Simulation summary

We ran hybrid DFT (HSE06) on Al2AuNb (space group P4/mmm, #123) (under biaxial strain of +2% in the (100) plane) and found that its min. optical phonon freq. at Γ (imag. as negative) is 65.40 cm^-1.
We ran DFT-PBEsol on Ga2In5P7 (space group I-4m2, #119) (in the unit cell of In5Ga2As7) and found that its min. optical phonon freq. at Γ (imag. as negative) is 43.13 cm^-1.